DFT results

We ran DD-PBE0 on HSE06 geometries on a pair made of Ga incorporated on the Zn sublattice and N incorporated on the O sublattice in ZnO (zinc(II) oxide) (charge +1, spin 1/2, about Cs symmetry, nucleus: Zn with 3 O at 1.96 to 1.99 Å and 1 N at 2.00 Å, 2.0 Å from the atom with the most spin, mean of 2 alike) (remark: the isotropic part lacks core polarization) and found that its isotropic ⁶⁷Zn hyperfine coupling a is -15.7 MHz and its axial ⁶⁷Zn hyperfine coupling b (A∥ = a + 2b) is 2.86 MHz.